tetragonal iron selenide (FeSe) [No. 129], +3% uniaxial strain along [110]
functional: optB88-vdW
remark: doubtful
DOS near EF (about ±0.2 eV): 0.774 states/eV per atom
mean Fermi velocity ⟨vF⟩: 2.310 10⁵ m/s
σ (uniaxial, tension positive): 3.966 GPa